Within HSE06 ΔSCF on r2SCAN geometries, an In atom (neighbours O at 2.11, 2.17, 2.20, 2.32 and 2.40 Å; H at 1.82 Å; nearest metal Ga at 3.04 Å; 1.82 Å from the defect) at an O vacancy holding one H (charge -1; as H on metal; the missing O was bonded to 2 In and 1 Ga; nearest metals In at 1.9 Å, In at 2.5 Å, Ga at 3.1 Å, Ga at 3.7 Å and Ga at 3.8 Å) in amorphous InGaZnO4 (remark: not checked against measurements; a learned potential made the glass; it may ionize in a larger cell; metals trap two of the electrons, and in HSE06 such forms are almost never as stable as charge +1; without the cell's charged background, about 0.2 eV higher per unit of positive charge) is found to have an In 3d core-level binding energy shift relative to the In average in the defect-free film of -0.54 eV.